According to HSE06-D3(BJ)//r²SCAN+rVV10, the reaction O-H* + Zr(NMe2)4 → O-Zr(NMe2)3* + HNMe2 (first ligand exchange) on amorphous SiO2 with 4.1 OH per nm² (1.45 nm² cell) (remark: r2SCAN+rVV10 missed its lab check on barriers; a higher saddle may lie on the way; a lower path may exist; one patch of a glass that a learned potential made; other bonds change too; the saddle covers only a later part of the step) has an activation barrier from the start of the path of 0.26 eV, a TS energy relative to isolated reactants of -2.30 eV and an overall activation energy (maximum energy increase from any state to any later state, including desorption) of 0.88 eV.